Simulation summary

Formula & Symmetry & experiment & Method & Remark & Result \\
\hline
Na10Hg2S7 & C2 & - & r²SCAN & - & calculated band gap 2.6 eV \\
LiCu3Ti2O6 & C2/m & - & r²SCAN & - & density 4.88 g/cm³; energy above competing phases -10 meV/atom; cohesive energy 5.47 eV/atom \\
La2Y2Sc2O9 & C2/m & - & PBE & - & formation energy -3.5 eV/atom \\
Bi2ScTe3Cl3 & R-3 & - & r2SCAN+rVV10 & - & calculated band gap 1.6 eV \\
Zr2Tl3C & P63/mmc & - & r²SCAN & - & magnetic moment 0.0 μB/atom \\
KPbFe2O3F3 & R32 & - & r2SCAN+U & - & calculated least direct gap 3.05 eV \\
NaEr(PO4)F & C2/m & - & HSE06 & 4f levels left out & calculated band gap 7.7 eV \\
FeNbF6 & Fm-3m & - & PBE & - & formation energy -2.6 eV/atom \\
rock-salt CaTe & Fm-3m & density 4.33 g/cm³ (B1), cohesive energy 662 kJ/mol (heats of formation) & r2SCAN+rVV10 & - & density 4.35 g/cm³; cohesive energy 4.29 eV/atom \\
Rb7Fe2F11 & I4/mmm & - & r2SCAN+U & - & density 3.98 g/cm³ \\
ZrPdH3 & Cmcm & - & the RPA on formation and cohesion (on PBE's orbitals) & - & formation energy by the RPA -0.39 eV per atom; cohesive energy by the RPA 3.68 eV per atom \\
PdCuBe2 & Fm-3m & - & r²SCAN & - & volume 10 Å³/atom \\